DFT (PBE) run on alpha-Ge (remark: doubtful) finished: average DOS within approximately ±0.2 eV of the Fermi level = 0.014 states/eV per atom
DFT (PBEsol) run on rutile OsO2 finished: average DOS within approximately ±0.2 eV of the Fermi level = 0.463 states/eV per atom, polarization-averaged intraband plasma energy = 3.433 eV, ħω_p,ab = 3.472 eV, intraband plasma frequency ωp (E ∥ c) = 3.354 eV, orientation-averaged ρλ product = 15.53 10⁻¹⁶ Ω m², basal-plane ρλ = 15.26 10⁻¹⁶ Ω m²
DFT (PBE) run on tetragonal TaVW2 [P4/mmm, No. 123] finished: average DOS within approximately ±0.2 eV of the Fermi level = 0.812 states/eV per atom, mean Fermi speed = 5.518 10⁵ m/s
DFT (PBEsol) run on α-Sn [Fd-3m, No. 227], (001)-plane biaxial strain: +4.5% finished: average DOS within approximately ±0.2 eV of the Fermi level = 0.118 states/eV per atom, GH = 20.24 GPa, Young's modulus (Voigt–Reuss–Hill average) = 50.82 GPa, ΔE vs. the undeformed cell = 22.38 meV/atom, direction-averaged in-plane stress σip (positive for tension) = 2.255 GPa, Hill-averaged Poisson ratio = 0.255 [experimental value: unstrained Sn (beta (white tin), I41/amd): Poisson's ratio 0.33; unstrained Sn (body-centred tetragonal, I41/amd): Young's modulus 55 GPa; unstrained Sn (tetragonal, I41/amd): shear modulus 18 GPa (298 K)]
DFT (PBEsol) run on AlB2-type TaB2 [P6/mmm, No. 191] finished: average DOS within approximately ±0.2 eV of the Fermi level = 0.336 states/eV per atom, mean Fermi speed = 8.795 10⁵ m/s, polarization-averaged intraband plasma energy = 9.196 eV, ħω_p,ab = 9.089 eV, intraband plasma frequency ωp (E ∥ c) = 9.407 eV, orientation-averaged ρλ product = 5.731 10⁻¹⁶ Ω m²
PBEsol+SOC run on AlB2-type ZrB2 [P6/mmm, No. 191] finished: average DOS within approximately ±0.2 eV of the Fermi level = 0.105 states/eV per atom
DFT (PBE) run on trigonal Pd2AuAgSn [P3m1, No. 156], fixed Pd2AuInSn cell finished: average DOS within approximately ±0.2 eV of the Fermi level = 0.403 states/eV per atom
DFT (PBEsol) run on Pt2Ga3 [P-3m1], +1.5% biaxial strain in the (0001) plane, other dimensions held finished: average DOS within approximately ±0.2 eV of the Fermi level = 0.228 states/eV per atom, polarization-averaged intraband plasma energy = 5.053 eV, ħω_p,ab = 5.465 eV, intraband plasma frequency ωp (E ∥ c) = 4.110 eV, orientation-averaged ρλ product = 17.31 10⁻¹⁶ Ω m², basal-plane ρλ = 15.28 10⁻¹⁶ Ω m²
WC run on Nb3Sb [Pm-3n], at 9 GPa (remark: doubtful) finished: average DOS within approximately ±0.2 eV of the Fermi level = 0.453 states/eV per atom
r2SCAN+rVV10 run on rhombohedral AgAl [R-3m, No. 166] finished: average DOS within approximately ±0.2 eV of the Fermi level = 0.252 states/eV per atom
DFT-LDA run on SnSi3 [R3m], on the lattice of GeSi3 finished: average DOS within approximately ±0.2 eV of the Fermi level = 0.095 states/eV per atom
DFT (PBEsol) run on beta-brass (CuZn), under 8 GPa finished: average DOS within approximately ±0.2 eV of the Fermi level = 0.237 states/eV per atom, mean Fermi speed = 13.61 10⁵ m/s, polarization-averaged intraband plasma energy = 9.917 eV, orientation-averaged ρλ product = 6.853 10⁻¹⁶ Ω m²
PBE+D3(BJ) run on rocksalt LaSe [Fm-3m, No. 225] finished: average DOS within approximately ±0.2 eV of the Fermi level = 0.601 states/eV per atom, mean Fermi speed = 6.821 10⁵ m/s
rev-vdW-DF2 run on Hf2ZrTiN4 [I4/mmm] finished: average DOS within approximately ±0.2 eV of the Fermi level = 0.359 states/eV per atom
DFT (PBE) run on hexagonal W2GeSi [P-6m2, No. 187] finished: average DOS within approximately ±0.2 eV of the Fermi level = 0.331 states/eV per atom, mean Fermi speed = 4.435 10⁵ m/s
DFT (PBE) run on cubic YB6 [Pm-3m, No. 221], biaxially strained by +4.5% in the (001) plane, cell otherwise fixed finished: average DOS within approximately ±0.2 eV of the Fermi level = 0.136 states/eV per atom
DFT (PBEsol) run on tetragonal In2NAs [P-4m2, No. 115] (remark: doubtful) finished: average DOS within approximately ±0.2 eV of the Fermi level = 0.160 states/eV per atom
r2SCAN meta-GGA run on Mo2AlN [P63/mmc] finished: average DOS within approximately ±0.2 eV of the Fermi level = 0.652 states/eV per atom
r2SCAN meta-GGA run on tetragonal Ti2NbRu3 [P4/mmm, No. 123] finished: average DOS within approximately ±0.2 eV of the Fermi level = 0.479 states/eV per atom, polarization-averaged intraband plasma energy = 4.091 eV, ħω_p,ab = 4.602 eV, intraband plasma frequency ωp (E ∥ c) = 2.804 eV, orientation-averaged ρλ product = 14.89 10⁻¹⁶ Ω m², basal-plane ρλ = 12.24 10⁻¹⁶ Ω m²
DFT (PBEsol) run on rock-salt ScSe [Fm-3m], +1.5% uniaxial strain along [110], other dimensions held finished: average DOS within approximately ±0.2 eV of the Fermi level = 0.603 states/eV per atom, mean Fermi speed = 6.537 10⁵ m/s, polarization-averaged intraband plasma energy = 6.003 eV, orientation-averaged ρλ product = 9.531 10⁻¹⁶ Ω m², ΔE vs. the undeformed cell = 2.046 meV/atom, uniaxial stress (tension positive) = 2.154 GPa
r2SCAN meta-GGA run on cubic Ru3Mo [Pm-3m, No. 221] finished: average DOS within approximately ±0.2 eV of the Fermi level = 0.851 states/eV per atom
DFT (PBEsol) run on tetragonal Sb3AlP4 [P-4m2, No. 115] finished: average DOS within approximately ±0.2 eV of the Fermi level = 0.344 states/eV per atom
DFT (PBEsol) run on trigonal AuCuSn2 [P-3m1, No. 164] finished: average DOS within approximately ±0.2 eV of the Fermi level = 0.321 states/eV per atom, mean Fermi speed = 11.32 10⁵ m/s, GH = 32.06 GPa, Young's modulus (Voigt–Reuss–Hill average) = 86.28 GPa, single-crystal elastic constant C11 = 122.7 GPa, single-crystal elastic constant C12 = 82.67 GPa
DFT-LDA run on hexagonal CdTe [P6_3/mmc, No. 194] finished: average DOS within approximately ±0.2 eV of the Fermi level = 0.225 states/eV per atom, mean Fermi speed = 5.039 10⁵ m/s
LDA (VWN) run on β1-Cu3Al, under 10 GPa finished: average DOS within approximately ±0.2 eV of the Fermi level = 0.258 states/eV per atom, mean Fermi speed = 11.92 10⁵ m/s
DFT (PBE) run on CrB-type NbB finished: average DOS within approximately ±0.2 eV of the Fermi level = 0.234 states/eV per atom, mean Fermi speed = 6.002 10⁵ m/s
DFT (PBE) run on tetragonal ZrWTi2Ge4 [I-4m2, No. 119] finished: average DOS within approximately ±0.2 eV of the Fermi level = 0.566 states/eV per atom
WC run on MoTiC2 [R-3m], on the lattice of MoVC2 finished: average DOS within approximately ±0.2 eV of the Fermi level = 0.318 states/eV per atom, mean Fermi speed = 5.555 10⁵ m/s
DFT (PBE) run on NaCl-type CdSe (remark: doubtful) finished: average DOS within approximately ±0.2 eV of the Fermi level = 0.182 states/eV per atom
DFT (PBE) run on CsCl-type TiRu, (001)-plane biaxial strain: +0.5% finished: average DOS within approximately ±0.2 eV of the Fermi level = 0.268 states/eV per atom, mean Fermi speed = 6.363 10⁵ m/s, ΔE vs. the undeformed cell = 1.015 meV/atom, direction-averaged in-plane stress σip (positive for tension) = 2.236 GPa
DFT-LDA run on L21 TiCu2Al finished: average DOS within approximately ±0.2 eV of the Fermi level = 0.405 states/eV per atom, mean Fermi speed = 5.155 10⁵ m/s
DFT-LDA run on ZrTa2C3 [P-3m1] finished: average DOS within approximately ±0.2 eV of the Fermi level = 0.292 states/eV per atom